CrOF, sheet | r²SCAN | reciprocal of the direction-averaged inverse hole effective mass: 0.988 m0 | maximum spin magnetic moment on a single atom: 2.432 μ_B
Sr2ZrSnO6 in I4/m, under biaxial strain of +1.5% in the (001) plane | r²SCAN (remark: doubtful) | reciprocal of the direction-averaged inverse hole effective mass: 2.116 m0
CaCl2 in R-3m | PBE (remark: doubtful) | reciprocal of the direction-averaged inverse hole effective mass: 1.160 m0
AlGaSnO5 in P2/m | LAK | reciprocal of the direction-averaged inverse hole effective mass: 3.863 m0